Calculated properties

Within LAK on r2SCAN geometries, an O atom (bonded to 1 In, 2 Ga and 1 Zn; 3.30 Å from the defect) at interstitial H (charge -1; as a hydroxyl; nearest metals Ga at 2.4 Å, Zn at 2.5 Å, In at 2.5 Å, Zn at 3.0 Å and In at 3.0 Å) in amorphous InGaZnO4 with a low mass density of 4.75 g cm⁻³ (remark: such values missed their lab check; a learned potential made the glass; it may ionize in a larger cell; metals trap two of the electrons, and in HSE06 such forms are almost never as stable as charge +1) is found to have a NQCC C_Q for ¹⁷O of -3.33 MHz.